Computed values

HSE06-D3(BJ)//r2SCAN+rVV10 run on α-quartz SiO2(0001) with 9.7 geminal OH groups per nm², etch step (*O)2SiF(OH) + HF(g) → (*O)SiF2(OH) + *OH (HF breaking the Si-O back bond), 1.44 nm² slab cell (remark: not checked against measurements) finished: pre-reaction adsorption energy, negative for a bound state = -0.52 eV, ΔE from the separated reactants to the product = 0.03 eV, reaction energy relative to the separated reactants, at the most favorable site found = -0.22 eV
r2SCAN meta-GGA run on the Σ5 (210)[001] symmetric tilt grain boundary in rock-salt TiC (remark: not checked against measurements) finished: reversible work of separation into plain, relaxed crystal faces = 3.35 J/m^2, W_sep (perfect crystal, cleaved on the boundary planes) = 5.69 J/m^2
one-shot HSE06 on r2SCAN+rVV10 orbitals and geometries run on free-standing (001) slab of polar orthorhombic (Pca21) ZrO2 with 6 cation layers, polar axis ∥ c, 1 × (O → N at the P+ surface, O → F at the P− surface)/27 Å² (remark: not checked against measurements; the k-mesh can miss a band edge) finished: electron affinity (EA) based on the bulk conduction band edge, on the face with positive polarisation charge = 3.26 eV, Eea relative to the bulk conduction-band edge (negatively polarised face) = 2.75 eV
r2SCAN meta-GGA run on Ir (Fm-3m), pair of substitutional aluminum (replacing iridium) and interstitial hydrogen atoms, supercell, N_sites = 108 finished: d(Al–H) in the lowest-energy structure found = 3.31 angstrom